| compound | symmetry | case | theory | calculated band gap E_g [eV] |
|---|---|---|---|---|
| MnBi2Se4 | C2/m | -1.5% biaxial strain in the (001) plane | HSE06 | 1.21 |